IrNiSi4 [R-3m], (11-20) surface, 7.8 Å film | PBEsol | work function: 5.06 eV
(110)-oriented tetragonal BiMnO4 surface [I41/amd], 5.1 Å slab | PBEsol | work function: 5.43 eV